With PBEsol on HSE06 geometries, we obtain for copper replacing gallium (CuGa) in cubic GaP (charge 0, spin 1, about C3v symmetry, nucleus: P with 1 Cu at 2.31 Å and 3 Ga at 2.34 to 2.37 Å, 2.31 Å from the atom with the most spin, mean of 3 alike) (remark: sensitive to the k-mesh; the isotropic part lacks core polarization; in a test radical the isotropic part was over 25% off the all-electron value) an isotropic hfcc a(³¹P) of 63.7 MHz and a ³¹P anisotropic hyperfine coupling constant b (A∥ = a + 2b) of 27.2 MHz.

With r²SCAN on HSE06 geometries, we obtain for the carbon-titanium pair (CO–TiGa) in monoclinic Ga$_{2}$O$_{3}$ (charge 0, spin 1/2, on the Ga site with 6 O at a mean 2.00 Å and the O site with 3 Ga at a mean 1.87 Å, about Cs symmetry, nucleus: Ga with 4 O at 1.83 to 1.87 Å, 3.32 Å from the atom with the most spin, mean of 2 alike) (remark: this charge is never the stable one; the isotropic part lacks core polarization; in a test radical the isotropic part was over 25% off the all-electron value) a gallium-69 contact hyperfine constant of -8.05 MHz and a dipolar hyperfine coupling T(⁶⁹Ga) (A∥ = A$_{iso}$ + 2T) of 0.34 MHz.

Calculations on the etch step Cl2(g) → 2 Cl (each on 3 Ti) (Cl2 breaking its Cl-Cl bond) on unpassivated TiN(111) terminated by Ti (periodic surface cell, 0.93 nm² in area) with RPBE//r²SCAN+rVV10 (remark: not checked against measurements; its electronic state is in doubt; r2SCAN+rVV10's magnetism here may be an artefact) yield an E(product) − E(separated reactants) of -6.66 eV.

With r²SCAN on HSE06 geometries, we obtain for Al on Hf's site next to W on Hf's site in monoclinic HfO2 (P21/c) (charge -1, spin 1, about C1 symmetry, nucleus: Hf with 7 O at 2.03 to 2.26 Å, 3.57 Å from the atom with the most spin) a net spin within the atom's Voronoi cell of 0.004 electrons.

Calculations on the reaction AsH2C(CH3)3(g) → AsH2* + C(CH3)3* (dissociative adsorption; AsH2 goes to the Ga atom and C(CH3)3 to the Sb atom) at two bonded surface atoms (bare Ga and bare Sb) on unpassivated clean GaSb(110) surface (slab model with a 1.58 nm² lateral cell) with r²SCAN+rVV10 (remark: not checked against measurements) yield an energy of adsorption before reaction, with negative values for bound states of -0.98 eV and an energy of the product relative to the separated reactants of -0.97 eV.

Calculations on the oxygen-selenium pair (OAs–SeAs) in zinc-blende GaAs (F$\bar{4}$3m) (charge +1, spin 1/2, about Cs symmetry, nucleus: As with 4 Ga at 2.45 to 2.46 Å, 6.22 Å from the atom with the most spin, mean of 2 alike) with r²SCAN on HSE06 geometries (remark: this charge is never the stable one; rough, as it's sensitive to the k-mesh) yield an eQV_zz/h at the ⁷⁵As nucleus of -6.37 MHz.

With r²SCAN+rVV10, we obtain for polar orthorhombic (Pca21) HfO2 with Ba on 3.12% of the cation sites and Ta on 6.25% of the cation sites (stress-free, one quasi-random Hf29Ta2BaO64 cell, uniform polarization reversal through the tetragonal structure) (remark: this method missed its lab check; real films switch at far lower fields) an E$_{c}$,int from the path's maximum slope, forward direction of 15.0 MV/cm and a backward-switching intrinsic E$_{c}$, from the steepest gradient of the energy–polarization path of 15.5 MV/cm.

Calculations on the isolated Cu adatom on Pd(111) at an A step (square microfacet) with transition-state theory on RPBE with PBEsol's prefactor (remark: the same calculation in r2SCAN+rVV10 missed its lab check on barriers; the slab's magnetism may be an artefact; only a scale, as the barrier is under 3 kT) yield an intralayer hop rate per path on the terrace, 250 °C of 2.1e+11 s⁻¹ and an intralayer hop rate per path on the terrace, 400 °C of 3.6e+11 s⁻¹.